Computed values

Within MACE-MPA-0 (machine-learned potential), CrFeIr2 (Pmmm, #47) is found to have a modulus of rigidity (Hill average) of 162.9 GPa, a VRH-averaged elastic modulus E of 403.0 GPa, a Poisson's ratio (Hill) of 0.237, an aggregate compressional wave velocity VP of 5.545 km/s, a vt (polycrystal) of 3.256 km/s and a Debye temperature from elastic constants of 453.5 K. Within vdW-DF2, COSe (R3m, #160) (at the lattice parameters of COS) is found to have a modulus of rigidity (Hill average) of 7.04 GPa, a VRH-averaged elastic modulus E of 18.45 GPa, an elastic modulus C11 of 21.26 GPa, an elastic modulus C12 of 10.43 GPa and an elastic modulus C13 of 5.87 GPa.